Calculated properties

- formation of cyclo[C(CH2CH3)CH2CH2CH2CH]* and H* from cyclo[C(CH2CH3)CH2CH2CH2CH2]* on the Rh(111) facet: r²SCAN+rVV10//rev-vdW-DF2 (remark: the same calculation in rev-vdW-DF2 missed its lab check; the slab's lower magnetic state isn't used) activation energy from the adsorbed reactant 0.19 eV
- dissociation of adsorbed MoO2Cl2 into adsorbed MoOCl2 and O on Cl-covered, Si-terminated tetragonal MoSi2(112) (8.1 Cl nm⁻²), 1.24 nm² cell: optB88-vdW//rev-vdW-DF2 (remark: the same calculation in rev-vdW-DF2 missed its lab check on clean surfaces' barriers; the surface itself rearranges; the layer rearranges into a higher form than its reference, and a lower one may exist; it may split as it lands; the layer has a lower arrangement that the search missed; may include a further rebuilding of the surface) activation energy from the adsorbed reactant 0.38 eV